{"formula": "InGaZnO4 (amorphous, low density, 4.75 g/cm³)", "case": "O atom (neighbours Zn at 1.79 Å (which has 3 O), Ga at 1.87 Å (4 O), In at 2.39 Å (6 O); 3.52 Å from the defect) at an O vacancy (charge +1; the missing O was bonded to 1 In, 1 Ga and 2 Zn; nearest metals Zn at 2.1 Å, Ga at 2.2 Å, In at 2.4 Å, Zn at 2.9 Å and Zn at 2.9 Å)", "xc": "HSE06 on r²SCAN geometries", "remark": "not checked against measurements; a learned potential made the glass; this form is never the stable one in HSE06", "¹⁷O isotropic hfcc [MHz]": -20.2, "principal value of A(¹⁷O) with the smallest magnitude [MHz]": -12.6, "intermediate-magnitude principal component of the oxygen-17 hyperfine interaction [MHz]": -12.7, "largest-magnitude principal value of the ¹⁷O hyperfine tensor [MHz]": -35.2}